Q: What does r2SCAN give for triclinic MnCr<sub>2</sub>S<sub>4</sub> (P-1, #2) (remark: doubtful)?
A: The calculated band gap is 1.19 eV.